{"compound": "monoclinic hafnium(IV) oxide", "system": "Nb_Hf–V_O, on O bonded to 4 Hf at 2.20 Å on average, magnetization 1 μB per cell at charge -2 and 2 μB per cell at charge -3, not the lowest-energy form at charge -3", "method": "DD-r²SCAN", "remark": "the host also self-traps holes; such values missed their lab check", "emission linewidth at 0 K for hole capture by the -3 charge state [eV]": 0.43}